{"compound": "Ba2MnTeO6", "space_group": "Fm-3m", "method": "r2SCAN+U", "mean electron effective mass [m_e]": 0.36}
{"compound": "Mn2AlCr3S8", "space_group": "R-3m", "method": "DFT-r2SCAN", "mean electron effective mass [m_e]": 2.00}
{"compound": "CoPaTe2", "space_group": "R3m", "method": "r2SCAN+rVV10", "mean electron effective mass [m_e]": 3.50}
{"compound": "Rb2LiGaBi2", "space_group": "Ibam", "method": "r2SCAN+rVV10", "mean electron effective mass [m_e]": 0.71}
{"compound": "SbAsSe3", "space_group": "Pnma", "method": "r2SCAN+rVV10", "mean electron effective mass [m_e]": 0.18}
{"compound": "CuZnMo2O8", "space_group": "P1", "method": "DFT-r2SCAN", "mean electron effective mass [m_e]": 30.00}
{"compound": "C6H11NO3", "space_group": "P21", "method": "r2SCAN+rVV10", "mean electron effective mass [m_e]": 8.30}
{"compound": "BaErCuSe3", "space_group": "Cmcm", "method": "r2SCAN+rVV10", "mean electron effective mass [m_e]": 0.55}
{"compound": "CaPtH6", "space_group": "R-3m", "method": "DFT-r2SCAN", "mean electron effective mass [m_e]": 0.45}
{"compound": "KHf2(PO4)3", "space_group": "R-3c", "method": "DFT-r2SCAN", "mean electron effective mass [m_e]": 4.80}
{"compound": "Rb2Li14Pb3O14", "space_group": "Immm", "method": "DFT-r2SCAN", "mean electron effective mass [m_e]": 0.60}
{"compound": "Sr3SnSe4", "space_group": "P4/mmm", "method": "r2SCAN+rVV10", "mean electron effective mass [m_e]": 0.18}
{"compound": "Ba3NpN4", "space_group": "Pmn21", "method": "DFT-r2SCAN", "mean electron effective mass [m_e]": 2.50}
{"compound": "SrZrF6 (strontium hexafluorozirconate)", "space_group": "Fm-3m", "method": "DFT-r2SCAN", "mean electron effective mass [m_e]": 5.20}
{"compound": "RaPuCl6", "space_group": "R-3", "method": "r2SCAN+rVV10", "mean electron effective mass [m_e]": 32.00}
{"compound": "CaLaAgSe3", "space_group": "Cmcm", "method": "r2SCAN+rVV10", "mean electron effective mass [m_e]": 1.00}